DFT results

[PBEsol ΔSCF on r2SCAN geometries] ZnO, sodium–sulfur complex (Na_Zn–S_O), charge +3, atom: O with 1 S at 1.63 Å, 2 Zn at 2.13 to 2.15 Å and 1 Na at 2.29 Å, 1.5 Å from the defect (remark: such values missed their lab check): change in oxygen 1s binding energy from its perfect-crystal value = 2.48 eV
[LAK on r2SCAN geometries] amorphous InGaZnO4, O atom (neighbours Ga at 1.88 Å (which has 5 O), Zn at 1.92 Å (4 O), Zn at 1.95 Å (4 O); 3.46 Å from the defect) at an O vacancy (charge +1; the missing O was bonded to 1 Ga and 2 Zn; nearest metals Zn at 1.8 Å, Zn at 2.6 Å, Ga at 3.5 Å, Zn at 3.6 Å and Zn at 3.6 Å) (remark: a learned potential made the glass; it may ionize in a larger cell; this form is never the stable one in HSE06): site-projected s spin magnetisation (PAW sphere) = 0.009 electrons, p spin population ρ_p inside the atom's PAW sphere = 0.074 electrons
[r2SCAN] amorphous InGaZnO_x (In/Ga/Zn molar ratio 1/2/1), Ga atom (bonded to 4 O; 3.36 Å from the defect) at an O vacancy (charge 0; the missing O was bonded to 1 In and 2 Ga; nearest metals Ga at 1.4 Å, In at 1.7 Å, Ga at 2.9 Å, Zn at 3.3 Å and Ga at 3.4 Å) (remark: such values missed their lab check; a learned potential made the glass): gallium-71 quadrupolar coupling C_Q = -15.1 MHz, quadrupolar asymmetry = 0.50
[optB88-vdW//r2SCAN+rVV10] clean C54-TiSi2(001), reaction MoO2Br2 → MoOBr2* + O*, cell footprint 1.57 nm² (remark: r2SCAN+rVV10 missed its lab check on barriers; a higher saddle may lie on the way; includes a rearrangement of the surface; other bonds change too; the slab has a lower form): activation barrier relative to the adsorbed state = 0.33 eV
[LAK on r2SCAN geometries] amorphous In-Ga oxide (In:Ga = 2:1), O atom (bonded to 3 In and 1 Ga; 3.40 Å from the defect) at interstitial H (charge -1; as H on metal; nearest metals Ga at 1.8 Å, In at 1.8 Å, In at 2.9 Å, Ga at 3.0 Å and Ga at 3.3 Å) (remark: such values missed their lab check; a learned potential made the glass; usually not the lowest form at this charge): ¹⁷O quadrupole coupling C_Q (eQV_zz/h) = 2.91 MHz
[HSE06-D3(BJ) on r2SCAN+rVV10 geometries] antiparallel bilayer HfSe2 sliding from AbC AcB to AbC BaC stacking, biaxially strained by -2%, stacking written from the bottom layer up, anion sites capitalized (remark: not checked against measurements): change in the potential step ΔV = V(vacuum above) − V(vacuum below) = -124.9 mV, 2D switchable OOP polarization (half the absolute change in dipole moment per area) = 0.553 pC/m
[r2SCAN] 4H polytype of SiC (P6₃mc) in which tellurium occupies 1.56% of the silicon sites (7.6×10²⁰ dopants per cm³), periodic array of neutral dopants, site beside 4 C (hexagonal), at the undoped r2SCAN lattice, a competing form, moved to the site beside 4 C (quasi-cubic), site symmetry m (remark: not checked against measurements): excess energy over the preferred structure with the dopant on a site of 3m symmetry = 0.01 eV, average Te nearest-neighbor distance = 2.134 Å, shortest Te nearest-neighbor distance = 2.101 Å, length of the longest bond between tellurium and its nearest neighbours = 2.230 Å, Te offset from the regular lattice position = 0.36 Å
[scalar-relativistic LDA] isolated system of one neutral titanium atom and one neutral nickel atom, lowest electronic state found, head-on collision, vs. center-of-mass energy (remark: not checked against measurements): minimum internuclear distance at a collision energy of 1000 eV = 0.511 Å, minimum internuclear distance at a collision energy of 3000 eV = 0.3487 Å